Calculations on the reaction B2H6(g) → BH3* + BH3(g) (dissociative adsorption) at the two atoms of one dimer (bare Ge and bare Ge) on otherwise H-covered Ge(001)-2×1 at ε∥ = +1.5% (2.64 nm² cell) with HSE06-D3(BJ)//r²SCAN+rVV10 (remark: not checked against measurements) yield an adsorption energy before reaction (negative if bound) of -0.38 eV, a reaction energy (from the separated reactants to the separated products) of 1.03 eV and a reaction energy (from the separated reactants to the separated products, at the best site found) of 0.60 eV.

With r²SCAN, we obtain for a free-standing 1.26 nm diameter [111] nanowire of TiN [Fm-3m] (96 atoms per repeat, as Ti48N48) (remark: magnetic here, unlike the bulk, perhaps spuriously) a density of states at the Fermi level of 0.378 states/(eV atom).